Computed values

Task: estimate the B2GP-PLYP-D3(BJ)//ωB97X-D3(BJ) result for the gas-phase dissociative ionization e⁻ + guan → (CH3)2CHNCNCH(CH3)2 + NMe2⁺ (rearranged) + 2 e⁻ (parent molecule: the neutral radical of the N,N'-diisopropyl-2-dimethylamidoguanidinato ligand) (remark: not checked against measurements).
Answer: thermochemical onset at 0 K 6.29 eV

Task: estimate the CCSD(T)//ωB97X-D3(BJ) result for the gas-phase dissociative ionization e⁻ + HfCl2(OiPr) → HfCl(OiPr) + Cl⁺ + 2 e⁻ (remark: not checked against measurements; the spin-orbit correction may lower a closed shell slightly too much).
Answer: thermochemical onset at 0 K 17.88 eV

Task: estimate the CCSD(T)//ωB97X-D3(BJ) result for dissociative electron attachment to gas-phase WBr6 yielding WBr5⁻ + Br (remark: not checked against measurements; a large triples correction).
Answer: thermochemical onset at 0 K -2.27 eV

Q: What does PBE0-D3(BJ)//ωB97X-D3(BJ) give for the gas-phase dissociative ionization e⁻ + SiMe3(hfac) → SiMe3 + hfac⁺ (rearranged) + 2 e⁻ (hfac: hexafluoroacetylacetonato) (remark: not checked against measurements)?
A: The thermochemical onset at 0 K is 14.45 eV.

Task: estimate the ωB97M-V//ωB97X-D3(BJ) result for the gas-phase dissociative ionization e⁻ + La(OH)(OiPr)2 → La(OH)(OiPr) + OiPr⁺ (rearranged) + 2 e⁻ (remark: not checked against measurements).
Answer: thermochemical onset at 0 K 10.34 eV

Q: What does CCSD(T)//ωB97X-D3(BJ) give for the gas-phase dissociative electron attachment e⁻ + AlCl2(OSiMe3) → AlCl2⁻ + OSiMe3 (remark: not checked against measurements)?
A: The thermochemical onset at 0 K is 3.49 eV.

Task: estimate the ωB97M-V//ωB97X-D3(BJ) result for the gas-phase ion-pair formation e⁻ + Hf(OMe)4(NMe3) → Hf(OMe)3(NMe3)⁺ + OCH3⁻ + e⁻ (remark: not checked against measurements).
Answer: thermochemical onset at 0 K 7.53 eV

Q: What does ωB97M-V//ωB97X-D3(BJ) give for the gas-phase dissociative electron attachment e⁻ + LaCl2(OSiMe3) → LaCl2⁻ + OSiMe3 (remark: not checked against measurements)?
A: The thermochemical onset at 0 K is 4.53 eV.

Q: What does ωB97M-V//ωB97X-D3(BJ) give for the gas-phase dissociative ionization e⁻ + MnCp(CO)2(CNMe) → Mn(CO)2(CNMe)⁺ + Cp + 2 e⁻ (CNMe: methyl isocyanide) (remark: the double hybrid and the other functionals disagree)?
A: The thermochemical onset at 0 K is 9.71 eV.

Q: What does ωB97M-V//ωB97X-D3(BJ) give for the gas-phase dissociative ionization e⁻ + MgH(NMe2) → MgH + NMe2⁺ (rearranged) + 2 e⁻ (remark: not checked against measurements)?
A: The thermochemical onset at 0 K is 8.71 eV.

Task: estimate the CCSD(T)//ωB97X-D3(BJ) result for the gas-phase dissociative ionization e⁻ + GaCl3(OMe2) → GaCl2(OMe2)⁺ + Cl + 2 e⁻ (remark: not checked against measurements).
Answer: thermochemical onset at 0 K 11.00 eV

Q: What does ωB97M-V//ωB97X-D3(BJ) give for the gas-phase dissociative ionization e⁻ + YCl3(PMe3) → YCl2(PMe3)⁺ + Cl + 2 e⁻ (remark: not checked against measurements)?
A: The thermochemical onset at 0 K is 11.00 eV.

Q: What does CCSD(T)//ωB97X-D3(BJ) give for the gas-phase dissociative ionization e⁻ + Si(OH)(OMe)3 → Si(OH)(OMe)2⁺ + OCH3 + 2 e⁻ (remark: not checked against measurements)?
A: The thermochemical onset at 0 K is 11.65 eV.

Q: What does r2SCAN-D4//ωB97X-D3(BJ) give for the gas-phase ion-pair formation e⁻ + Mg(NHMe)(NEtMe) → Mg(NHMe)⁻ + NEtMe⁺ (rearranged) + e⁻ (remark: not checked against measurements)?
A: The thermochemical onset at 0 K is 7.07 eV.

Q: What does B2GP-PLYP-D3(BJ)//ωB97X-D3(BJ) give for the gas-phase dissociative ionization e⁻ + Ru(NH2)(hfac)(CO)2 → Ru(NH2)(CO)2⁺ + hfac + 2 e⁻ (hfac: hexafluoroacetylacetonato) (remark: not checked against measurements; a ground state's spin is unsure)?
A: The thermochemical onset at 0 K is 11.88 eV.

Task: estimate the PBE0-D3(BJ)//ωB97X-D3(BJ) result for the gas-phase dissociative ionization e⁻ + WOCl4(py) → WOCl3(py) + Cl⁺ + 2 e⁻ (py: pyridine) (remark: not checked against measurements).
Answer: thermochemical onset at 0 K 15.39 eV